Calculated properties

Task: estimate the PET-OMat-S (machine-learned potential) result for tetragonal Fe2 Ni1 P1 Zn1 (P4/mmm) (remark: not the ground state).
Answer: E_f 0.16 eV per atom

Task: estimate the HSE06 result for orthorhombic Bi2 Cs1 Na1 O12 Ti4 (Amm2).
Answer: E_f -2.50 eV per atom

Task: estimate the SOGGA11 result for monoclinic Al5 As2 Ga1 N1 P3 (Pm).
Answer: E_f -0.59 eV per atom

Q: What does r2SCAN+rVV10 give for tetragonal Al2 In1 S8 Sr2 V1 (P-42m)?
A: The E_f is -1.58 eV per atom.

Task: estimate the r2SCAN-L result for rhombohedral Cr1 N7 Ti5 Zr1 (R3m) (remark: doubtful: it includes the strain energy of another functional's geometry).
Answer: E_f -1.68 eV per atom

Q: What does MACE-MPA-0 (machine-learned potential) give for YBi2Cu3O6 (C2/m)?
A: The E_f is -1.50 eV per atom.

Q: What does PBEsol give for tetragonal Co5 Ni3 (I-4m2)?
A: The E_f is 0.00 eV per atom.

Task: estimate the optB88-vdW result for monoclinic H4 O2 S1 Se1 Sn2 (Pc) (remark: doubtful: it includes the strain energy of another functional's geometry).
Answer: E_f -0.27 eV per atom

Q: What does r2SCAN give for tetragonal Ir2 Nb1 Ru1 (P4/mmm)?
A: The E_f is -0.56 eV per atom.

Q: What does r2SCAN give for TaMnAu6 (C2/m)?
A: The E_f is -0.10 eV per atom.

Q: What does r2SCAN give for orthorhombic C1 Ge2 Sn7 (Imm2)?
A: The E_f is 0.41 eV per atom.

Q: What does r2SCAN+rVV10 give for hexagonal vanadium(IV) telluride (P6_3mc)?
A: The E_f is -0.43 eV per atom.

Q: What does LDA give for CsRbPdSi2 (P3m1)?
A: The E_f is 0.03 eV per atom.

Q: What does PBEsol give for orthorhombic Co5 Mo1 Ti6 (Immm)?
A: The E_f is -0.39 eV per atom.

Task: estimate the SevenNet-0 (machine-learned potential) result for cubic Al2 C1 Ti6 (Fm-3m).
Answer: E_f -0.53 eV per atom

Q: What does PBEsol give for hexagonal Er1 N4 Ti3 (P6_3/mmc)?
A: The E_f is -1.84 eV per atom.

Q: What does MACE-MPA-0 (machine-learned potential) give for LaScOSe2 (P4/nmm)?
A: The E_f is -2.43 eV per atom.

Task: estimate the LAK result for cubic Cu3 Li1 Te4 Zr1 (P-43m).
Answer: E_f -0.60 eV per atom

Task: estimate the r2SCAN result for hexagonal Nb1 Se8 Ti3 (P-6m2) (remark: doubtful: it includes the strain energy of another functional's geometry).
Answer: E_f -1.12 eV per atom

Experiment gives CuInSe2 (I-42d) a formation enthalpy of -200 kJ/mol, or -0.52 eV/atom.
Q: What does PBEsol give for orthorhombic copper indium selenide (Ima2) (atomic ordering with Ima2 symmetry)?
A: The E_f is -0.38 eV per atom.

Q: What does PBEsol give for hexagonal Nb1 Rh2 (P6_3/mmc)?
A: The E_f is -0.21 eV per atom.

Q: What does vdW-DF-cx give for hexagonal Nb3 Sn1 Te6 (P6_322) (remark: doubtful: it includes the strain energy of another functional's geometry)?
A: The E_f is -0.37 eV per atom.

Q: What does LAK give for InGeO3 (P-31m)?
A: The E_f is -1.81 eV per atom.

Task: estimate the r2SCAN result for MgPb3SnTe5 (R3m) (R3m order with 21% unlike pairs).
Answer: E_f -0.54 eV per atom

Q: What does HSE06 give for orthorhombic Mn3 Ni2 Pt1 (Pmma) (remark: doubtful: it includes the strain energy of another functional's geometry)?
A: The E_f is -0.44 eV per atom.

Task: estimate the r2SCAN result for rhombohedral Bi1 I1 Pb2 (R-3m).
Answer: E_f -0.34 eV per atom

Task: estimate the vdW-DF-cx result for tetragonal Cu2 In1 Li1 Se4 Ti1 (P-42m) (remark: doubtful: it includes the strain energy of another functional's geometry).
Answer: E_f -0.57 eV per atom

Q: What does HSE06 give for tetragonal Ag1 Cd1 Cu1 Si1 Te4 (I-4)?
A: The E_f is -0.29 eV per atom.

Task: estimate the HSE06 result for monoclinic Bi1 Cu4 In3 (C2/m) (remark: doubtful: it includes the strain energy of another functional's geometry).
Answer: E_f 0.03 eV per atom

Task: estimate the PET-OMat-S (machine-learned potential) result for hexagonal C3 In3 Lu1 (P6_3/mmc).
Answer: E_f 0.49 eV per atom

Q: What does rev-vdW-DF2 give for hexagonal indium zinc sulfide (P6_3mc)?
A: The E_f is -0.67 eV per atom.

Q: What does r2SCAN give for orthorhombic La1 O1 Se1 (Cmce)?
A: The E_f is -2.88 eV per atom.